Simulation summary

We ran r2SCAN on As substituting for Si at the Σ3 (111)[1-10] symmetric tilt grain boundary in diamond-cubic Si (most stable site, charge +1, one solute atom per 1.16 nm²) (remark: no finite-size charge correction) and found that its shortest As-Si distance from the solute is 2.43 Å, its Bader charge of the As solute is -1.18 e and its Voronoi volume of the As solute is 21.9 Å³.